unsupported 6-cation-layer HfO2 (100) slab cleaved from the monoclinic P21/c phase, under +1.5% biaxial strain, clean surfaces by HSE06 on r2SCAN+rVV10 geometries (remark: not checked against measurements; the k-mesh can miss a band edge) -> depth of the bulk conduction band minimum below the mean vacuum level of the two faces 3.12 eV
free-standing (101) slab of polar orthorhombic (Pca21) Hf0.5Zr0.5O2 with 8 cation layers, 1:1 replacement of O with NH on both faces, 3 per face per 37 Å² cell, Hf and Zr occupying alternate planes, polar along c by HSE06 on r2SCAN+rVV10 geometries (remark: not checked against measurements; it may have no barrier to the lower form; sensitive to the arrangement of H; only metastable; the k-mesh can miss a band edge) -> electron affinity of the P+ face measured from the bulk EC 0.08 eV, Eea relative to the bulk conduction-band edge (negatively polarised face) 2.08 eV
a free-standing (111) film of 5 cation layers cut from polar orthorhombic (Pca21) ZrO2, polar axis c, with 4 H2O taken up on each face and 1 × (H⁺ taken off on the positive face and H⁺ added on the negative face) per 46 Å² cell by r2SCAN+rVV10 (remark: not checked against measurements; some molecules are loosely bound and turn easily; sensitive to the arrangement of H; the k-mesh can miss a band edge) -> electron affinity of the P+ face measured from the bulk EC 1.87 eV, Eea relative to the bulk conduction-band edge (negatively polarised face) 1.03 eV